First-principles data

Formula	Symmetry	Case	Theory	Remark	Result
the gas-phase dissociative electron attachment e⁻ + MoCp2(OMe) → MoCp2 + OCH3⁻	-	-	ωB97M-V//ωB97X-D3(BJ)	not checked against measurements	thermochemical threshold energy at 0 K 1.18 eV
unsupported (001) nanosheet comprising 8 cationic layers of t-Hf0.5Zr0.5O2 (P42/nmc)	-	hkl for a 3.6 × 3.6 × 5.2 Å cell, Hf/Zr planes alternating, 2 × (O → 2 F) per face per 26 Å²	r2SCAN+rVV10	not checked against measurements; the film left that phase as it relaxed, and what it became depends on the search	excess energy per surface area (mean of both faces, relative to the crystal and free HF and H2O at 0 K) -1.272 J/m²; energy relative to the bulk monoclinic (P21/c) phase and free HF and H2O at 0 K -159.9 meV per cation; energy change from the bare film (per O replaced by 2 F, taking up HF and giving off H2O, negative if favorable) -2.382 eV; magnitude of the difference between its faces' vacuum levels 0.00 eV
monoclinic HfO2	P21/c	Lu on Hf's site, net spin 2 μB at charge +1 and 1 μB at charge 0	DD-r2SCAN	the same atoms are lower as another defect; the host also self-traps holes; such values missed their lab check	vertical photoionization energy (hole release from charge +1) 1.92 eV
zinc-blende GaP	F-43m, no. 216	Si hopping between interstitial positions, path: the lowest for long-range travel, charge +2	r2SCAN	not checked against measurements	migration barrier 1.01 eV
removal of N2 from gaseous Mo(CO)2(N2) to leave Mo(CO)2	-	-	CCSD(T)//ωB97X-D3(BJ)	not checked against measurements; some of this molecule's thresholds have a large triples correction; a ground state's spin is unsure	bond dissociation energy at 0 K 1.26 eV
S out-diffusion at the Rh(111) surface	-	1.8 S atoms/nm², from the lowest-energy site at a depth of 2.15–4.3 Å to the lowest-energy site within 2.15 Å below the surface	rev-vdW-DF2 + harmonic transition-state theory	not checked against measurements; rough, as the saddle is mainly a motion of other atoms; the saddle leads to a state with a displaced host atom	log10 of the rate constant in s⁻¹ (200 °C) 4.5; log10 of the rate constant in s⁻¹ (300 °C) 6.1; log10 of the rate constant in s⁻¹ (400 °C) 7.1
neutral V atom interacting with a neutral In atom in vacuum	-	collision: head-on, energy: CM frame, electronic state: lowest found	scalar-relativistic MP2	not checked against measurements	distance of closest approach (at 3000 eV) 0.4226 Å
gaseous Si(nPr)F2	-	name: difluoro(propyl)silicon	r2SCAN-D4//ωB97X-D3(BJ)	not checked against measurements	vertical ionization energy 8.52 eV; adiabatic ionization energy 7.21 eV; vertical electron affinity 0.71 eV; anion vertical detachment energy 1.97 eV
second TS of H2SO4-promoted hydrolytic Si–N bond scission in aqueous Si(OH)3-N(SiH3)2 (a molecular model of silicon nitride)	-	3 further explicit waters, etchant at 1 mol/L, its parts already together, associative path; at this point: H transfer	ωB97M-V/SMD//B3LYP-D4	-	Si-N Wiberg bond order (bond to the leaving group) 0.41; intrinsic atomic orbital charge on the central Si 1.85 e; intrinsic atomic orbital charge on the leaving N -1.10 e
the reaction CH2C(CH2)NCHC* → CH2C(CH2)N* + CHC* on Si-terminated NiSi2(111)	-	-	rev-vdW-DF2	-	C-N distance in the transition state (breaking bond) 2.22 Å; magnitude of the transition state's imaginary frequency (rigid slab) 360 cm-1; net Bader charge on the adsorbate in the transition state -2.63 e; zero-point correction to the forward barrier -0.11 eV
Si–O bond cleavage in Si(OSiH3)2Cl-OSiH3 (a cluster model of SiO2) by H3PO4 in aqueous solution	-	3 additional explicit water molecules, 1 M etchant, associative mechanism	ωB97M-V/SMD//B3LYP-D4	this method missed its lab check	gas-phase electronic part of the Gibbs energy barrier at 25 °C -62.2 kJ/mol; continuum solvation part of the Gibbs energy barrier at 25 °C 63.5 kJ/mol; zero-point part of the Gibbs energy barrier at 25 °C 5.7 kJ/mol; thermal enthalpy part of the Gibbs energy barrier at 25 °C -7.1 kJ/mol; entropic (-TΔS) part of the Gibbs energy barrier at 25 °C 79.4 kJ/mol
molybdenum at the (21-31) twin interface in hexagonal close-packed ruthenium	-	substitutional solute on the Ru site, 1.07 atoms nm⁻²	PBEsol + Landauer transport	the same calculation in r2SCAN missed its lab check on pure metals' clean boundaries; may not be converged	specific resistance added to the clean boundary's 0.017 fΩ m²; specific resistance 0.784 fΩ m²; mean electron reflection probability 54.2 %; Landauer conductance per area 0.6916 ×10¹⁵ S/m²
glassy InGaZnO4	-	O atom (bonded to 1 In, 1 Ga and 1 Zn; 2.67 Å from the defect) at an O vacancy holding one H (charge -1; as H on metal; the missing O was bonded to 1 In, 1 Ga and 2 Zn; nearest metals Zn at 1.9 Å, Zn at 2.1 Å, In at 2.7 Å, Ga at 2.7 Å and Zn at 3.1 Å)	LAK on r2SCAN geometries	such values missed their lab check; a learned potential made the glass; metals trap two of the electrons, and in HSE06 such forms are almost never as stable as charge +1	quadrupole coupling C_Q of ¹⁷O 4.64 MHz
Ir(111) with Cu on 1/4 of the lattice sites of the first layer	-	-	r2SCAN+rVV10	the added element's arrangement is assumed	work function 5.45 eV
Sb:Hf0.5Zr0.5O2 in the non-polar Pbcn phase, with Sb on 6.25% of cation sites and compensating V_O on 1.56% of O sites	-	unstressed, disorder represented by a single Hf15Zr15Sb2O63 quasirandom cell	HSE06 on r2SCAN+rVV10 geometries	not checked against measurements	highest filled level relative to the polar Pca21 phase's (aligned at the anions) 0.17 eV; lowest empty level relative to the polar Pca21 phase's (aligned at the anions) 0.00 eV
reaction Ta(Cp)* + H* → Ta* + CpH* on Si-terminated TaSi2(10-12)	-	-	r2SCAN+rVV10//rev-vdW-DF2	this method puts whole depositions too far uphill	reaction energy (each species adsorbed separately) 2.54 eV
self-trapped holes (a peroxide at charge +2) in amorphous In-Ga oxide (In:Ga = 3:1)	-	on atoms within a few Å of an O site at the top of the valence band, originally bonded to Ga at 1.82 Å, In at 2.06 Å, In at 2.10 Å	r2SCAN	a learned potential made the glass; not checked against measurements, and a related check on crystals missed; a single hole may be bound too weakly; one site in one model; includes a lasting rearrangement of the glass	transition level below conduction band (+2/+1) 0.63 eV; transition level below conduction band (+1/0) 1.09 eV; transition level above valence band (+2/+1) 0.68 eV; transition level above valence band (+1/0) 0.22 eV
B and Y co-doped wurtzite AlN (16.7% and 16.7% of cation sites, respectively)	-	unstressed, disorder represented by a single Al32B8Y8N48 quasirandom cell	LDA	the same calculation in r2SCAN+rVV10 missed its lab check	optical permittivity perpendicular to c 5.38; optical permittivity along c 5.42
gaseous ZnCl(NH2)	-	name: amidochlorozinc	binary-encounter-Bethe (BEB) theory on Hartree-Fock orbitals with an ωB97M-V threshold	not checked against measurements	peak total electron-impact ionization cross section 8.42 Å²; electron energy at the peak of the ionization cross section 78 eV
gas-phase dissociative ionization e⁻ + Ru(allyl)Br → Ru(allyl)⁺ + Br + 2 e⁻	-	-	ωB97M-V//ωB97X-D3(BJ)	not checked against measurements	thermochemical threshold energy at 0 K 9.98 eV
hydroxylated α-quartz SiO2(0001) with 9.7 geminal silanols per nm²	-	etch step (*O)2SiF(OH) + H2O(g) → (*O)SiF(OH)2 + *OH (H2O breaking the Si-O back bond), periodic surface cell, 1.44 nm² in area	RPBE//r2SCAN+rVV10	not checked against measurements	adsorption energy before reaction (negative if bound) -0.21 eV; reaction energy (from the separated reactants to the product) 0.49 eV; reaction energy (from the separated reactants to the product, at the best site found) 0.25 eV
4H-SiC	-	Ag(i) center, total magnetic moment 0 μB for q = +1 and 1 μB for q = 0	r2SCAN	one charge is never the lowest (negative U); from an extrapolated curve; such values missed their lab check	relaxation energy (charge 0, from the geometry of charge +1) 1.36 eV
gas-phase reaction Hf(N(CH3)2)3Cp + cyclo[NHSiH2NHSiH2] → Hf(cyclo[NSiH2NHSiH2])(N(CH3)2)2Cp + HN(CH3)2	-	second reactant: a molecular model of a silazane ring of two Si; surface modeled: silicon nitride	ωB97M-V//ωB97X-D3(BJ)	not checked against measurements; a structure keeps a stray imaginary mode	reaction enthalpy at 298 K -40.4 kJ/mol; Gibbs energy of reaction at 100 °C and 1 bar -38.4 kJ/mol; Gibbs energy of reaction at 200 °C and 1 bar -37.5 kJ/mol; Gibbs energy of reaction at 300 °C and 1 bar -36.6 kJ/mol; Gibbs energy of reaction at 400 °C and 1 bar -35.5 kJ/mol
CHCHCHC* → CCHCHC* + H* on Al/Ir-terminated IrAl(110)	-	-	RPBE//rev-vdW-DF2	not checked against measurements	reaction energy (each species adsorbed separately) -0.19 eV
6-cation-layer free-standing (0001) slab of hexagonal wurtzite AlN (P63mc)	-	2×2 supercell, 3 F⁻ adsorbed on the positive surface and as many H⁺ on the negative surface per 33 Å² cell	r2SCAN+rVV10	not checked against measurements	mean bond length of F bound to 1 cation (at the polarization's positive face) 1.66 Å; mean Bader charge of F bound to 1 cation (at the polarization's positive face) -0.86 e; mean bond length of F bound to 2 cations (at the polarization's positive face) 1.91 Å; mean Bader charge of F bound to 2 cations (at the polarization's positive face) -0.89 e; mean bond length of N bound to 4 cations (at the polarization's positive face) 1.90 Å; mean Bader charge of N bound to 4 cations (at the polarization's positive face) -2.39 e
[VF2(H2O)4]+ in water	-	spin-1 octahedral complex	ωB97M-V/SMD//B3LYP-D4 with no outer waters	-	lowest Wiberg bond order from V to F 0.64; highest Wiberg bond order from V to F 0.65; lowest Wiberg bond order from V to water 0.26; highest Wiberg bond order from V to water 0.30
Cu	Fm-3m, no. 225	Cl_Cu-O_i pair, 108-site cell, 2.57 Å separation, no common host neighbours, O with 5 Cu neighbours	PBEsol on rescaled r2SCAN geometries	not checked against measurements	binding energy (positive if they attract) 0.473 eV
amorphous Al2O3 with 7.2 OH per nm²	-	reaction MoCl5 → MoCl4* + Cl* at a full inhibitor layer of iodoethane (bound by EtI + H* → C2H5* + HI; 4.5 per nm²), less one molecule per cell,, 1.11 nm² cell, gas at 10 Pa	transition-state theory on r2SCAN+rVV10	not checked against measurements; a higher saddle may lie on the way; a product has no bond to the surface, and might desorb; a surface atom is drawn up, over an unknown barrier; an unconfirmed saddle; one patch of a glass that a learned potential made; other bonds change too; the slab has a lower form; with estimated vibrations	log10 of the reverse rate constant in s⁻¹ (400 °C) 1.0
wurtzite GaN with Y on 33.3% of the cation sites	-	(0001) film at +3% biaxial strain, one quasi-random Ga32Y16N48 cell	r2SCAN	not checked against measurements	static permittivity perpendicular to c (at fixed strain) 12.93; static permittivity along c (at fixed strain) 17.06
the reaction CHNH* → CNH* + H* on Ni/Si-terminated NiSi(010) (axes b < a < c)	-	-	harmonic transition-state theory on RPBE//rev-vdW-DF2	-	log10 of the forward rate constant in s⁻¹ (200 °C) 0.2; log10 of the forward rate constant in s⁻¹ (300 °C) 2.4; log10 of the forward rate constant in s⁻¹ (400 °C) 4.0; log10 of the backward rate constant in s⁻¹ (300 °C, per site at unit coverages) 6.9
Ge-doped polar orthorhombic ZrO2 (Pca2₁) with Ge on 6.25% of cation sites	-	(111)-oriented film, ε = -2% (biaxial), one Zr30Ge2O64 special quasirandom structure, monodomain, x1 along the long cell axis, x3 along P referenced to fluorite	r2SCAN	not checked against measurements	elastic constant C11 332 GPa; elastic constant C22 381 GPa; elastic constant C33 388 GPa; elastic constant C23 134 GPa; elastic constant C13 112 GPa; elastic constant C12 139 GPa
YPd2Al	P63/mmc	r2SCAN structure	r2SCAN	-	mean Fermi velocity 6.36 ×10⁵ m/s